r²SCAN gives an O atom (bonded to 1 In, 2 Ga and 1 Zn; 2.46 Å from the defect) at interstitial H (charge -1; as H on metal; nearest metals Ga at 1.6 Å, Zn at 2.0 Å, Ga at 2.6 Å, Zn at 3.1 Å and In at 3.2 Å) in amorphous InGaZnO4 of low density (5.53 g/cm³) (remark: not checked against measurements; a learned potential made the glass; usually not the lowest form at this charge; without the cell's charged background, about 0.2 eV higher per unit of positive charge; with the core hole its sign may differ) an initial-state chemical shift of the O 1s binding energy from its mean in the defect-free film of 0.02 eV and an initial-state O 1s core-level binding energy shift relative to the same atom in the defect-free structure of -0.66 eV.
rev-vdW-DF2 predicts that GeCl2/Cu(111), clean surface (coverage 1.14 per nm², reacted: split into Ge (on Cu) and 2 × Cl (on Cu), 2 Ge-Cl bonds opened) (remark: the same calculation in r2SCAN+rVV10 missed its lab check; other products may be lower) has an adsorption energy of the reacted state relative to the gas-phase molecule (negative if exothermic) of -2.01 eV.
HSE06-D3(BJ)//r2SCAN+rVV10 predicts that the etch step (*Si)(*SiH)SiF2 + HF(g) + H2O(g) → (*SiH)SiF3 + *SiH + H2O(g) (HF breaking the Si-Si back bond, with H2O as the proton's relay; once the site has reacted with 1 HF) on hydrogen-terminated silicon (110) with one Si-H bond per top-layer atom (simulation cell of 1.25 nm²) (remark: its k-points omit Γ, so the gap may be too wide) has a theoretical band gap of the thin slab before the reaction step, including surface states of 2.49 eV, a position of the slab's highest filled level prior to reaction, with the vacuum level set to zero of -5.75 eV, a slab LUMO energy vs. vacuum before the reaction step of -3.26 eV, a theoretical electronic band gap of the thin slab model at the end of the step, including surface states, with any evolved gas removed of 2.55 eV, a highest occupied orbital energy ε_HOMO of the slab relative to E_vac (post-step, any volatile product removed) of -6.03 eV and a lowest unoccupied eigenvalue of the reacted slab, referenced to the vacuum level, with no gas-phase products present of -3.48 eV.
optB88-vdW//r2SCAN+rVV10 predicts that an inhibitor layer of CF3COOH (bound by CF3COOH + OH* → C2O2F3* + H2O) on methylated amorphous SiO2 with 2.8 Si-CH3/nm² and 1.4 OH/nm² (model of SiOCH) (A = 1.45 nm² per cell) (remark: r2SCAN+rVV10 missed its lab check on layers' densities and losses; another form might fill its gaps; one patch of a glass that a learned potential made; the slab may have a lower form; this layer may not form) has a mean reaction energy of the molecules added between 0 and 0.7 per nm² of -0.07 eV and a mean reaction energy of the molecules added between 0.7 and 1.4 per nm² of 0.79 eV.
r2SCAN+rVV10 predicts that a substrate-free ZrO2 film 5 cation layers thick, cut parallel to the (111) plane of the non-polar Pbcn crystal (indices referred to a 5.0 × 5.6 × 5.2 Å cell, in-plane lattice parameters optimized, as-cut areas used, clean surfaces) (remark: not checked against measurements; the Pbcn crystal isn't quite a minimum; the film left that phase as it relaxed, and what it became depends on the search) has an average metal–oxygen bond distance for surface O bonded to 3 cations of 2.14 Å, a mean QTAIM charge of surface O with 3 nearest-neighbour cations of -1.32 e, an average metal–oxygen bond distance for surface O bonded to 4 cations of 2.18 Å and a mean QTAIM charge of surface O with 4 nearest-neighbour cations of -1.36 e.
r2SCAN+rVV10 predicts that one Kr atom in hydrogenated amorphous silicon nitride (SiN:H) with 20% H (modelled as Si44N62H26) (at one cell's bottleneck, in a ring of 8 Si and 8 N atoms, centred 1.32 Å from the nearest atom of the undisturbed glass, closest contact Kr to H 2.33 Å) (remark: the glass is a bond-switching model) has a distance covered in the barrier-crossing hop of 4.6 Å, a largest net atomic displacement in the glass network on barrier crossing of 0.5 Å, an activation energy for that single hop out of the shallower well (coarser computational settings) of 2.04 eV and a single-hop migration barrier from the deeper site (coarser settings) of 3.21 eV.
r2SCAN+rVV10 predicts that a tetragonal BaTiO3(001) thin film (space group P4mm) with silver (001) top and bottom electrodes shorted together (17 cation planes thick, ending in TiO2, fcc Ag strained to fit the film, abrupt single-domain model, at the interface that the polarization points toward) (remark: not checked against measurements) has an interplanar distance from the film's interfacial cation layer to the nearest electrode plane of 2.50 Å, a buckling of the first electrode layer of 0.00 Å, a Bader charge per unit area of the electrode half nearer the interface of 1.04 e/nm², an average Bader charge per O atom in the film's outermost O layer of -1.23 e and a maximum vertical offset Δz of the film's O from its outermost cations (positive toward the electrode) of 0.14 Å.
PBEsol on r2SCAN geometries predicts that an extra Al atom in fluorosilicate glass (SiOF) with 7% F (charge +1, mean over cells) (remark: not checked against measurements; the glass is a bond-switching model) has an activation barrier for moving 10 Å from the ground-state site of 2.32 eV.
rev-vdW-DF2 predicts that CHOH* on γ-TiAl(110) with Al termination (remark: some starts fell apart, so it may be short-lived) has a minimum bond length from adsorbed-species carbon to surface aluminum of 2.13 Å, a minimum bond length from adsorbed-species carbon to surface titanium of 2.17 Å, a minimum bond length from adsorbed-species hydrogen to surface titanium of 1.93 Å, a minimum bond length from adsorbed-species oxygen to surface aluminum of 2.02 Å, a d(C–H) in the adsorbate of 1.16 Å and a d(C–O) in the adsorbate of 1.55 Å.
ωB97M-V//ωB97X-D3(BJ) gives the gas-phase dissociation AuMe(PMe3) → AuMe + PMe3 (remark: not checked against measurements) a ΔE_diss(0 K) of 2.00 eV.
ωB97M-V//ωB97X-D3(BJ) predicts that Cl loss from SiClBr⁺ to give SiBr⁺ in the gas phase (remark: not checked against measurements) has a dissociation energy D_0 of 2.15 eV.
rev-vdW-DF2 predicts that Mo(CO)2 adsorbed on Mo(110) precovered with 11.4 O per nm² (1.75 nm² cell) (remark: this method missed its lab check on clean surfaces; the layer has a lower arrangement that the search missed; the clean surface's cell may differ in width) has a shift in adsorption energy vs. the clean surface (positive if weaker) of 2.00 eV.
PBE0-D3(BJ)//ωB97X-D3(BJ) gives the gas-phase dissociative electron attachment e⁻ + Hf(NH2)(NMe2) → Hf(NMe2) + NH2⁻ (remark: not checked against measurements) a reaction threshold energy from thermochemistry at 0 K of 3.79 eV.
HISS + one-dimensional multiphonon theory with HSE06 coupling gives a Cr_In center in bixbyite diindium trioxide (Ia-3, cubic) (In sublattice position coordinated by 6 O atoms, mean separation 2.19 Å, total spin magnetization 1 μB (charge state +2), 2 μB (charge state +1)) (remark: the carrier changes its orbital on the way; the host also self-traps holes; the repulsion is overstated; such values missed their lab check badly, and real capture can be far faster) a hole capture cross-section σ_p at 300 K via direct multiphonon emission, defect charge q = +1 before capture of 1.8e-22 cm².
HSE06 on r2SCAN+rVV10 geometries predicts that wurtzite Al0.67Sc0.33N:Mg (6.25% of cation sites) with compensating N vacancies (2.08% of N sites) (no applied stress, one quasirandom Al29Sc16Mg3N47 supercell, lowest-energy route found for polarity inversion of 48 f.u., path unconstrained) has a theoretical E_g (at the transition state) of 1.50 eV.
HSE06 (relaxed in HSE06) predicts that N on O's site in amorphous Ga2O3 (at an O site originally bonded to Ga at 1.83 Å, Ga at 1.90 Å, Ga at 1.93 Å, Fermi level at the conduction band minimum, against ½N2 and ½O2) (remark: a learned potential made the glass; not checked against measurements, and a related check on crystals missed; one site in one model) has a charged-state formation energy (q = +1) of 6.34 eV, a charged-state formation energy (q = 0) of 4.59 eV and a charged-state formation energy (q = -1) of 3.18 eV.